DFT results

## bare Mo(110), reaction [C2H5O]* + Mo(CO)6 → [C2H5O]Mo(CO)5* + CO at a full inhibitor layer of ethanol (bound by EtOH → C2H5O* + ½ H2; 5.9 per nm²), less one molecule per cell,, 1.54 nm² cell
optB88-vdW//r2SCAN+rVV10 results
remark: not checked against measurements; a structure isn't fully relaxed; from a constrained structure, not a true saddle; other bonds change too; the reference layer relaxed to a lower form; the true top may be higher
apparent barrier (transition state vs. separated reactants): 1.03 eV
activation energy from the adsorbed state: 3.80 eV

## bare TiN(100), Hf atom (in C9H24HfN3; bonded to 3 N, and to N of the surface) of the adsorbed product of the step Hf(NEtMe)4 → Hf(NEtMe)3* + NEtMe*, coverage 0.86 per nm²
RPBE ΔSCF on r2SCAN+rVV10 geometries results
remark: its lab check passed, but had no case like this; its calibration, in a metal, may not carry over; the product may have lower forms; less sure for a transition metal in a compound
binding energy E_b of the hafnium 4f7/2 level with respect to the Fermi energy after calibration to one experimental line: 15.61 eV

## single W atom on freestanding 1H-WSe2 monolayer with two adjacent Se vacancies in the top Se layer
rev-vdW-DF2 on r2SCAN+rVV10 geometries results
remark: not checked against measurements; from below, a trap on the path costs more to leave; leaving the opening costs more
out-of-plane diffusion barrier across the sheet from the top side, from the landing site: 1.74 eV
through-layer migration barrier for an atom landing on the lower face, relative to its landing site: 0.10 eV

## HF adsorbed on GaN(0001), with NH2 on three in four of the top Ga atoms and NH3 on the rest, coverage 0.95 per nm², reacted: split into F (on Ga) and H (on N), 1 F-H bond opened
r2SCAN+rVV10 results
remark: not checked against measurements; the slab has an unscreened polarization field; other products may be lower
reactive adsorption energy from the gas (negative if exothermic): -1.44 eV

## Li atom inserted into amorphous MgSiO3, charge +1, mean over cells
PBEsol on r2SCAN geometries results
remark: not checked against measurements; a learned potential made the glass
migration barrier over 10 Å from the lowest-energy site: 1.41 eV

## reaction Ir(MeCp)(cod)(g) + 4/11 (CH3)3CNH2(g) → Ir(s) + 1.886 cod(g) + 4/11 HCN(g), cod: 1,5-cyclooctadiene
rev-vdW-DF2 results
remark: this method missed its lab check, putting depositions too far uphill
electronic energy of reaction: 0.87 eV
reaction free energy at 200 °C with each gas at 1 bar: 0.11 eV
reaction free energy at 300 °C with each gas at 1 bar: -0.04 eV
reaction free energy at 400 °C with each gas at 1 bar: -0.20 eV

## gas-phase reaction InH2Et → InHEt + H
PBE0-D3(BJ) results
d(In-H) to the leaving ligand in the reactant: 1.735 angstrom
overall Wiberg-Mayer bond order between the leaving ligand and the rest of the complex: 0.92
relaxed force constant of the bond that breaks: 180 N/m
atoms-in-molecules (AIM) charge on the leaving ligand in the reactant: -0.38 e
electronic bond dissociation energy without fragment relaxation: 299 kJ/mol

## Cu2O(100) with 5.6 bridging OH per nm² (a model of copper's native oxide), reaction Ru(EtCp)2 → C14H17Ru* + H* (by C-H scission, and then H2O leaves to the gas; Ru(EtCp)2 = bis(ethylcyclopentadienyl)ruthenium) at a full inhibitor layer of (dimethylamino)trimethylsilane (bound by SiMe3(NMe2) + H* → SiC3H9* + C2H7N; 2.8 per nm²), less one molecule per cell,, 1.43 nm² cell
optB88-vdW//r2SCAN+rVV10 results
remark: not checked against measurements; from a constrained structure, not a true saddle; the highest top is that of the by-product's leaving; the true top may be higher
apparent barrier (transition state vs. separated reactants): 0.74 eV
activation energy from the adsorbed state: 1.81 eV
energy of an earlier top, at which the bonds change (relative to the separated reactants): 0.57 eV

## gas-phase DI channel e⁻ + SiH3I → 2e⁻ + SiH2I⁺ + H
PBE0-D3(BJ)//ωB97X-D3(BJ) results
remark: not checked against measurements
thermochemical threshold at 0 K: 11.33 eV

## H-terminated Si(111) (one H per surface Si atom), band of the N-C stretch of CH3 bonded to N (mixed with the C-C stretch of CH3 bonded to C; 3 modes per cell) at the reacting site after the step Si-H* + Hf(NEtMe)4 → Si-Hf(NEtMe)3* + HNEtMe, 1.2 nm² cell
GGA-PBEsol results
remark: not checked against measurements; the product may have lower forms
IR band intensity per simulation cell (electric field along the surface normal): 9.4 km/mol

## unsupported 6-cation-layer (100) slab cleaved from ferroelectric o-Hf0.5Zr0.5O2 (Pca21), polar axis c, Hf and Zr in alternate planes, 1×2 cell, bare, doped with 1 Sr for Hf and 1 O vacancy per 51 Å² cell, dopants in the outermost cation layer at the face with the lower vacuum level before doping
PBEsol on r2SCAN+rVV10 geometries results
remark: not checked against measurements
E_sol (from rock-salt SrO, releasing m-HfO2): -0.792 eV per Sr
change with doping in E_vac(high) − E_vac(low), with high and low denoting the faces as ranked before doping: 1.15 eV

## alpha-Si3N4, Ta at an interstitial site (Ta_i)
r²SCAN results
remark: the spin is unsure; a lower state may be missing
no. of unpaired electrons for defect charge -3: 0.0
local magnetic moment on the Ta atom in charge state +4, within its PAW sphere: 0.76 Bohr magnetons
local magnetic moment on the Ta atom in charge state +3, within its PAW sphere: 1.40 Bohr magnetons
local magnetic moment on the Ta atom in charge state +2, within its PAW sphere: 0.66 Bohr magnetons
local magnetic moment on the Ta atom in charge state -2, within its PAW sphere: 0.59 Bohr magnetons

## clean m-ZrO2(-111) surface with an adsorbed Cu_2 cluster, lowest form found, unreacted with the surface
rev-vdW-DF2 results
remark: the same calculation in r2SCAN+rVV10 missed its lab check
average adatom–adatom binding energy per atom of the cluster, isolated-adatom reference (positive = attractive): 0.91 eV
single-atom removal energy, referenced to an isolated adatom on the surface: 1.82 eV
E_form per atom (vs. bulk metal): 1.45 eV
E_b = (E_slab + n E_atom − E_cluster/slab)/n: 2.15 eV

## CH2N(ads) → CH2(ads) + N(ads) on Si-terminated PtSi(011) (axes b < a < c)
RPBE//rev-vdW-DF2 results
remark: the surface itself rearranges; a much lower path may exist
activation energy (E_a) relative to the adsorbed reactant state: 2.44 eV

## free-standing HfO2 slab (parent phase: monoclinic P21/c, orientation: (-111), cation layers: 4), bare
r2SCAN+rVV10 results
remark: the same calculation in HSE06 missed its lab check; the k-mesh can miss a band edge
average bulk-referenced IP of the two surfaces: 7.28 eV

## zinc blende Al0.75Sc0.25N with Be on 18.8% of the cation sites and compensating vacancies on 6.25% of the N sites, stress-free, one quasi-random Al27Sc12Be9N45 cell
LDA results
remark: not checked against measurements
unit-cell parameter a: 4.367 angstrom

## H atom loss from gas-phase RhHCl⁻ to give RhCl⁻
ωB97M-V//ωB97X-D3(BJ) results
remark: not checked against measurements; spin-contaminated
fragmentation energy at 0 K: 3.16 eV

## DEA reaction of an isolated Au(OH) molecule yielding Au⁻ and neutral OH
ωB97M-V//ωB97X-D3(BJ) results
remark: not checked against measurements; unsure, as CCSD(T) disagrees
thermochemical threshold at 0 K: 0.45 eV

## C6H6_ads on ruthenium (10-15)
detailed balance with unit sticking on optB88-vdW//rev-vdW-DF2 results
remark: the same calculation in rev-vdW-DF2 missed its lab check on binding energies
desorption rate constant at 200 °C, log10(k/s⁻¹): -8.6
desorption rate constant at 300 °C, log10(k/s⁻¹): -4.2
desorption rate constant at 400 °C, log10(k/s⁻¹): -1.2

## metal-insulator-metal structure with W(110) electrodes and an amorphous HfO2 dielectric, O atom (bonded to 4 Hf at 2.18 to 2.25 Å; 4.1 Å into the amorphous HfO2 from the electrode's outer plane) in a stack
LAK ΔSCF on r2SCAN geometries results
remark: atoms' shifts narrowly missed their lab check; one small model of the interface; the stack has a lower, rebuilt form; the shift's zero is unsure by a few tenths of an eV
O 1s binding energy shift relative to the average in amorphous HfO2 at 3 to 5.5 Å from the metal: 0.14 eV

## an isolated pair of neutral Lu and W atoms, lowest electronic state found, spin-unrestricted
scalar-relativistic r2SCAN results
⟨S²⟩ at 1.5 Å: 0.76
⟨S²⟩ at 1.6 Å: 0.76
⟨S²⟩ at 1.8 Å: 3.81
⟨S²⟩ at 2 Å: 3.91
⟨S²⟩ at 2.2 Å: 4.02

## gas-phase dissociation V(NEtMe) → V + NEtMe
r2SCAN-D4//ωB97X-D3(BJ) results
remark: not checked against measurements; a ground state's spin is unsure
0 K bond dissociation energy: 3.47 eV

## N(Ga)2(Al) dangling-bond defect near the interfaces of Si3N4 with the polar faces of Al0.25Ga0.75N, 1.0 Å into the Al0.25Ga0.75N from interface 2, the N face, (000-1), of Al0.25Ga0.75N against Si3N4, total charge 0, reaction: N-H + H′2 → N-H′ + HH′
RPBE results
remark: one path at one site in one model; an end point may not be fully relaxed; more than one step, with one saddle converged; not checked against measurements
energy at the top of the reaction barrier, taking the isolated uncharged passivated site plus H2 in vacuum as zero: 2.83 eV

## quartz (SiO2) in P3_221, trigonal, C-on-Si substitution complexed with a Ge-on-Si substitution (C_Si–Ge_Si), charge 0, C1 symmetry, local vibrational mode: the highest of 5, in a phonon gap
r²SCAN results
proportion of the vibrational mode's kinetic energy localised on the carbon of the defect: 0.40
fraction of the mode's kinetic energy on a nearby O atom: 0.10
squared amplitude of the normalised mass-weighted eigenvector on one O atom at a distance of 1.38 Å from the defect C: 0.07
squared amplitude of the normalised mass-weighted eigenvector on one O atom at a distance of 1.39 Å from the defect C: 0.05
inclination to the c axis of the motion of the carbon atom in the defect: 66 deg